Cd3Hg3Se2Te4 in Cm was studied in Stillinger-Weber (force field), where its bulk modulus equals 46 GPa.
Cu1 Ni1 Ta1 W1 in Pmmm was studied in DFT-HSE06, where its bulk modulus equals 227 GPa.
Al4 N1 P3 in P-43m was studied in DFT (LDA), where its bulk modulus equals 106 GPa.
K6H4IBr in C2/m was studied in DFT-HSE06, where its bulk modulus equals 12 GPa.